Calculated properties

Formula; Method; Remark; Thermochemical threshold energy at 0 K [eV]
dissociative electron attachment to gas-phase TaO(NH₂)₃ yielding O⁻ and Ta(NH₂)₃; B2GP-PLYP-D3(BJ)//ωB97X-D3(BJ); not checked against measurements; 7.15